DFT results

Q: What does ωB97X-D3(BJ) give for the gas-phase abstraction Al(CH3CH(CH3)O)(CH3)2 + O → Al(CH3CH(CH3)O)(CH2)(CH3) + OH?
A: The Hirshfeld charge of Al in the first product is 0.58 e, the new O–H bond length in the second product is 0.98 Å, the Mayer bond index for the O-H bond formed in the second product is 0.99 and the q_Hirshfeld(O) in product 2 is -0.17 e.